Calculations on ScInS3 (Cmc21) with r2SCAN+rVV10 yield a volume of 23.3 Å3/atom.